Simulation summary

Crystal  Space group  Case  Theory  net moment change per monovacancy (ΔM$_{vac}$) [Bohr magnetons]
tetragonal CuIn$_{2}$PS$_{2}$  I-4m2  neutral Cu vacancy  DFT-r2SCAN  0.00